Computed values

Q: What does scalar-relativistic Hartree-Fock give for the Br + Tc system (two neutral atoms in free space) (lowest electronic state found, relative to the separate atoms) (remark: not checked against measurements)?
A: The interatomic potential energy U(r) at r = 0.3 Å is 9389.8 eV, the interatomic potential energy U(r) at r = 0.35 Å is 6259.0 eV, the interatomic potential energy U(r) at r = 0.4 Å is 4384.7 eV, the interatomic potential energy U(r) at r = 0.45 Å is 3191.2 eV, the interatomic potential energy U(r) at r = 0.5 Å is 2276.2 eV and the interatomic potential energy U(r) at r = 0.6 Å is 1224.8 eV.

Q: What does scalar-relativistic PBE0 give for the S + Ir system (two neutral atoms in free space) (lowest electronic state found, relative to the separate atoms) (remark: not checked against measurements; lacks spin-orbit coupling, which matters here)?
A: The interatomic potential energy U(r) at r = 1 Å is 124.1 eV, the interatomic potential energy U(r) at r = 1.1 Å is 75.42 eV, the interatomic potential energy U(r) at r = 1.2 Å is 44.87 eV, the interatomic potential energy U(r) at r = 1.3 Å is 25.66 eV, the interatomic potential energy U(r) at r = 1.4 Å is 13.53 eV and the interatomic potential energy U(r) at r = 1.5 Å is 5.879 eV.

Task: estimate the scalar-relativistic PBE0 result for the Cr + Cs system (two neutral atoms in free space) (lowest electronic state found, relative to the separate atoms) (remark: not checked against measurements).
Answer: interatomic potential energy U(r) at r = 0.3 Å 8233.8 eV, interatomic potential energy U(r) at r = 0.35 Å 5569.4 eV, interatomic potential energy U(r) at r = 0.4 Å 3925.6 eV, interatomic potential energy U(r) at r = 0.45 Å 2831.2 eV, interatomic potential energy U(r) at r = 0.5 Å 2045.0 eV and interatomic potential energy U(r) at r = 0.6 Å 1106.7 eV

Q: What does scalar-relativistic MP2 give for the O + Fe system (two neutral atoms in free space) (lowest electronic state found, relative to the separate atoms) (remark: not checked against measurements; far from CCSD(T), as second order isn't enough)?
A: The interatomic potential energy U(r) at r = 1.1 Å is 7.683 eV and the interatomic potential energy U(r) at r = 1.2 Å is 1.785 eV.

Task: estimate the scalar-relativistic CCSD(T) result for an isolated pair of neutral Li and As atoms (lowest electronic state found, relative to the separate atoms) (remark: not checked against measurements).
Answer: interatomic potential energy U(r) at r = 0.8 Å 49.77 eV, interatomic potential energy U(r) at r = 0.9 Å 31.92 eV, interatomic potential energy U(r) at r = 1 Å 21.29 eV, interatomic potential energy U(r) at r = 1.1 Å 14.64 eV, interatomic potential energy U(r) at r = 1.2 Å 10.25 eV and interatomic potential energy U(r) at r = 1.3 Å 7.234 eV

Q: What does scalar-relativistic Hartree-Fock give for an isolated pair of neutral Rh and Pb atoms (lowest electronic state found, relative to the separate atoms) (remark: not checked against measurements; lacks spin-orbit coupling, which matters here)?
A: The interatomic potential energy U(r) at r = 1.8 Å is 11.10 eV, the interatomic potential energy U(r) at r = 2 Å is 4.484 eV, the interatomic potential energy U(r) at r = 2.2 Å is 1.643 eV and the interatomic potential energy U(r) at r = 2.4 Å is 0.402 eV.

Task: estimate the scalar-relativistic CCSD(T) result for the N + Ir system (two neutral atoms in free space) (lowest electronic state found, relative to the separate atoms) (remark: not checked against measurements).
Answer: interatomic potential energy U(r) at r = 0.2 Å 8444.2 eV, interatomic potential energy U(r) at r = 0.3 Å 3382.1 eV, interatomic potential energy U(r) at r = 0.35 Å 2264.6 eV, interatomic potential energy U(r) at r = 0.4 Å 1563.2 eV, interatomic potential energy U(r) at r = 0.45 Å 1112.6 eV and interatomic potential energy U(r) at r = 0.5 Å 811.0 eV

Task: estimate the scalar-relativistic Hartree-Fock result for the Ge + Nb system (two neutral atoms in free space) (lowest electronic state found, relative to the separate atoms) (remark: not checked against measurements).
Answer: interatomic potential energy U(r) at r = 0.3 Å 8347.3 eV, interatomic potential energy U(r) at r = 0.35 Å 5635.3 eV, interatomic potential energy U(r) at r = 0.4 Å 3896.3 eV, interatomic potential energy U(r) at r = 0.45 Å 2793.1 eV, interatomic potential energy U(r) at r = 0.5 Å 2070.8 eV and interatomic potential energy U(r) at r = 0.6 Å 1103.1 eV

Task: estimate the scalar-relativistic MP2 result for the Cl + Ge system (two neutral atoms in free space) (lowest electronic state found, relative to the separate atoms) (remark: not checked against measurements).
Answer: interatomic potential energy U(r) at r = 0.9 Å 132.5 eV, interatomic potential energy U(r) at r = 1 Å 87.17 eV, interatomic potential energy U(r) at r = 1.1 Å 56.87 eV, interatomic potential energy U(r) at r = 1.2 Å 36.04 eV, interatomic potential energy U(r) at r = 1.3 Å 21.82 eV and interatomic potential energy U(r) at r = 1.4 Å 12.27 eV

Task: estimate the scalar-relativistic Hartree-Fock result for an isolated pair of neutral S and Ti atoms (lowest electronic state found, relative to the separate atoms) (remark: not checked against measurements).
Answer: interatomic potential energy U(r) at r = 0.15 Å 12036.4 eV, interatomic potential energy U(r) at r = 0.2 Å 6907.6 eV, interatomic potential energy U(r) at r = 0.25 Å 4425.2 eV, interatomic potential energy U(r) at r = 0.3 Å 2976.2 eV, interatomic potential energy U(r) at r = 0.35 Å 2029.6 eV and interatomic potential energy U(r) at r = 0.4 Å 1432.5 eV

Task: estimate the scalar-relativistic LDA result for an isolated pair of neutral Fe and Se atoms (lowest electronic state found, relative to the separate atoms) (remark: not checked against measurements).
Answer: interatomic potential energy U(r) at r = 0.25 Å 9179.0 eV, interatomic potential energy U(r) at r = 0.3 Å 6007.4 eV, interatomic potential energy U(r) at r = 0.35 Å 4085.6 eV, interatomic potential energy U(r) at r = 0.4 Å 2761.0 eV, interatomic potential energy U(r) at r = 0.45 Å 1928.5 eV and interatomic potential energy U(r) at r = 0.5 Å 1393.8 eV

Q: What does scalar-relativistic MP2 give for the Al + Sb system (two neutral atoms in free space) (lowest electronic state found, relative to the separate atoms) (remark: not checked against measurements)?
A: The interatomic potential energy U(r) at r = 0.2 Å is 11640.2 eV, the interatomic potential energy U(r) at r = 0.25 Å is 7178.1 eV, the interatomic potential energy U(r) at r = 0.3 Å is 4779.7 eV, the interatomic potential energy U(r) at r = 0.35 Å is 3330.4 eV, the interatomic potential energy U(r) at r = 0.45 Å is 1697.8 eV and the interatomic potential energy U(r) at r = 0.5 Å is 1254.9 eV.